- (100)-oriented epsilon1-tricopper germanide surface, film 6.2 angstroms in thickness: WC (remark: doubtful: it includes the strain energy of another functional's geometry) surface energy 1.19 J/m2